First-principles data

1. YMg<sub>2</sub>In<sub>3</sub> (100) (Cmmm): r²SCAN surface energy 0.84 J/m²
2. ZnIn<sub>2</sub>SnP<sub>4</sub> (101) (I-42m): r²SCAN+rVV10 surface energy 0.97 J/m²
3. Mn<sub>2</sub>CoGe (010) (Imm2): r²SCAN surface energy 1.53 J/m²
4. bromine pentafluoride (021) (Cmc2<sub>1</sub>): r²SCAN+rVV10 surface energy 0.14 J/m²
5. Y<sub>4</sub>P<sub>3</sub> (0001) (R-3m): r²SCAN surface energy 0.98 J/m²
6. Sc<sub>3</sub>Si<sub>5</sub> (11-20) (P-62m): r²SCAN surface energy 1.21 J/m²
7. Mg<sub>3</sub>Rh<sub>4</sub>Al (110) (Im-3m): r²SCAN surface energy 1.83 J/m²
8. VMo<sub>4</sub>Si<sub>3</sub> (111) (I4/mcm): r²SCAN surface energy 2.66 J/m²
9. sodium thallide (111) (Cmcm): r²SCAN+rVV10 surface energy 0.41 J/m²
10. disulfur dinitride (001) (P2<sub>1</sub>/c): r²SCAN+rVV10 surface energy 0.19 J/m²
11. YSc2Te (Cmcm), (023) surface: r²SCAN+rVV10 surface energy 1.21 J/m²
12. B2 ScPt (111): r²SCAN surface energy 1.46 J/m²
13. Th<sub>2</sub>In (001) (I4/mcm): r²SCAN surface energy 1.19 J/m²
14. Cu<sub>5</sub>Zn<sub>2</sub>Ge (010) (Pm): r²SCAN surface energy 1.11 J/m²
15. NaNbO(P<sub>2</sub>O<sub>7</sub>) (P2<sub>1</sub>/c), (001)-oriented surface: r²SCAN surface energy 0.32 J/m²
16. BaIn (130) (Cmcm): r²SCAN+rVV10 surface energy 0.62 J/m²